Simulation summary

| Crystal | Symmetry | Case | Method | Remark | Result |
|---|---|---|---|---|---|
| AgCu3 (100) surface | No. 129 | thickness t = 6.8 Å | SG4 | - | work function 4.18 eV |
| TiFePt2 (100) surface | No. 139 | thickness t = 7.7 Å | DFT (PBEsol) | doubtful | surface energy σ 2.71 J/m2 |